DFT results

a-HfO2 with a surface OH coverage of 6.7 per nm², reaction C7H18NO3Si* + H* → C7H19NO3Si at a full inhibitor layer of (3-aminopropyl)triethoxysilane (bound by APTES + H* → SiC7H18NO2* + C2H6O; 1.7 per nm²), lateral cell area: 1.19 nm² / transition-state theory on r2SCAN+rVV10 (remark: this method missed its lab check on layers' densities and losses; one patch of a glass that a learned potential made; the reference surface relaxed to a lower form) / Arrhenius activation energy in the forward direction at 250 °C: 1.21 eV / logarithmic forward prefactor log10(ν_f/s⁻¹) at 250 °C: 13.2 / base-10 logarithm of the forward rate constant in s⁻¹ at 250 °C: 1.6 / log10 of the rate constant of the reverse reaction in s⁻¹ at 250 °C: 12.5 / Arrhenius-form activation energy for release of the gaseous product from the surface at 250 °C: 2.78 eV / log10 of the prefactor of desorption of the gaseous product in s⁻¹ at 250 °C: 22.4
clean TiN (100) facet, reaction Mo(CO)6 → Mo(CO)5* + CO* at a full inhibitor layer of 1,3-dimethylimidazol-2-ylidene (bound by IMe → C5H7N2* + ½ H2; 3.4 per nm²), lateral cell area: 1.78 nm² / rev-vdW-DF2//r2SCAN+rVV10 (remark: not checked against measurements; an unconfirmed saddle; its electronic state is in doubt; the adsorbed precursor is ionized, so this holds only at about one per cell) / E_a from the adsorbed state: 0.71 eV